When the gas-phase dissociative electron attachment e⁻ + 4-MeOC6H4NH2 → C7H8NO⁻ (SMILES COc1ccc([NH])cc1) + H (parent molecule: 4-methoxyaniline) is calculated with ωB97M-V//ωB97X-D3(BJ) (remark: not checked against measurements), the thermochemical threshold energy at 0 K is 2.39 eV.
We ran r²SCAN on an H atom (neighbours Ga at 1.52 Å (which has 3 O); nearest O at 2.41 and 2.46 Å) at interstitial H (charge -1; as H on metal; nearest metals Ga at 1.5 Å, Ga at 2.3 Å, Ga at 3.0 Å, Ga at 3.4 Å and Ga at 3.5 Å) in Ga2O3 in the amorphous phase (remark: such values missed their lab check, which had only other elements; a learned potential made the glass; usually not the lowest form at this charge; includes a lasting rearrangement of the glass) and found that its quadrupole coupling C_Q of ²H is 0.095 MHz and its field-gradient asymmetry η is 0.04.
We ran scalar-relativistic PBE0 on an isolated pair of neutral Li and Lu atoms (lowest electronic state found, relative to the separate atoms) (remark: not checked against measurements) and found that its interaction energy (1.5 Å apart) is 4.778 eV, its interaction energy (1.6 Å apart) is 3.406 eV, its interaction energy (1.8 Å apart) is 1.706 eV, its interaction energy (2 Å apart) is 0.731 eV, its interaction energy (2.2 Å apart) is 0.170 eV and its interaction energy (2.4 Å apart) is -0.107 eV.
When gaseous CClBrI (name: bromochloroiodomethyl radical) is calculated with ωB97M-V//ωB97X-D3(BJ), the C 2p share of the extra electron's orbital in the relaxed anion is 36 %, the C 2s share of the extra electron's orbital in the relaxed anion is 19 %, the I 5p share of the extra electron's orbital in the relaxed anion is 18 %, the Br 4p share of the extra electron's orbital in the relaxed anion is 13 %, the Cl 3p share of the extra electron's orbital in the relaxed anion is 11 % and the root-mean-square radius of the extra electron's orbital in the relaxed anion is 2.0 Å.